| Formula | Symmetry | Case | Theory | Result |
|---|---|---|---|---|
| In4Se3S | P3m1 | neutral Se vacancy (site 2 of 3), 32-atom cell | HSE06@PBE | theoretical widest gap in the density of states around EF 0.837 eV; theoretical highest occupied to lowest unoccupied eigenvalue gap 0.837 eV |
| Y2PF3 | Cmmm, No. 65 | Si replacing P (SiP), 1/4 substitution | HSE06@PBE | theoretical widest gap in the density of states around EF 1.494 eV; theoretical highest occupied to lowest unoccupied eigenvalue gap 1.494 eV; net μ_spin per cell 1 μB; largest single-site spin moment (m_max) 0.207 μB |